DFT results

Compound	Space group	Method	Result
monoclinic Ba1 Cr1 F4	#12	r2SCAN+U	field gradient Vzz (Ba) 2.48 ×10²¹ V/m²; field gradient's asymmetry (Ba) 0.34; quadrupole coupling size (Ba) 14.1 MHz; highest NQR line (Ba) 7.20 MHz; field gradient Vzz (Cr) 2.85 ×10²¹ V/m²; field gradient's asymmetry (Cr) 0.51
tetragonal Al1 Cl4 Sb1 Se1	#82	r2SCAN+rVV10	field gradient Vzz (Al) -1.30 ×10²¹ V/m²; field gradient's asymmetry (Al) 0.83; quadrupole coupling size (Al) 4.62 MHz; highest NQR line (Al) 1.26 MHz; field gradient Vzz (Sb) -16.4 ×10²¹ V/m²; field gradient's asymmetry (Sb) 0.29
tetragonal Ga1 Pt1 V2	#123	r²SCAN	field gradient Vzz (V) 2.63 ×10²¹ V/m²; field gradient's asymmetry (V) 0.12; quadrupole coupling size (V) 3.31 MHz; highest NQR line (V) 0.707 MHz; field gradient Vzz (Ga) -4.47 ×10²¹ V/m²; field gradient's asymmetry (Ga) 0.00
Ni2AsSe2	P63/mmc	r2SCAN+rVV10	field gradient Vzz (Ni) 0.08 ×10²¹ V/m²; field gradient's asymmetry (Ni) 0.00; quadrupole coupling size (Ni) 0.323 MHz; highest NQR line (Ni) 0.161 MHz; field gradient Vzz (As) 11.6 ×10²¹ V/m²; field gradient's asymmetry (As) 0.00